Calculated properties

[binary-encounter-Bethe (BEB) theory on G0W0 levels//ωB97X-D3(BJ)] gaseous InOCl, name: chlorooxoindium (remark: not checked against measurements): electron-impact ionization rate coefficient (Maxwellian electrons, kT = 2 eV) = 2.5e-16 m³/s, electron-impact ionization rate coefficient (Maxwellian electrons, kT = 3 eV) = 2e-15 m³/s, electron-impact ionization rate coefficient (Maxwellian electrons, kT = 5 eV) = 1.3e-14 m³/s, electron-impact ionization rate coefficient (Maxwellian electrons, kT = 10 eV) = 6.5e-14 m³/s